HSE06 run on LiLa2TaO6 (R-3) finished: calculated Eg^dir = 5.730 eV, hole effective mass mh* harmonically averaged over directions = 1.297 m_e